First-principles data

crystal  symmetry  system  method  remark  electron effective mass [m0]
tetragonal Nb2KRbO6  P4mm  (1+1) SL  PBEsol  doubtful  0.45
trigonal CdZnTe2  P3m1  (2+2) SL  GLLB-SC  -  0.08
trigonal BiLaTe2F2  P3m1  (1+1) SL  PBEsol  -  0.25
orthorhombic Ti2LaKO6  Pmm2  -  optB88-vdW  doubtful  0.67
rhombohedral AlLaO3  R-3c  -  BLYP  -  1.24
monoclinic AuAgCs2O2  C2/m  (1+1) SL  r2SCAN  -  0.94
triclinic SnZrS3Te  P1  (1+1) SL  GLLB-SC  -  0.65
SrZn2N2  P-3m1  -  PBE  -  0.08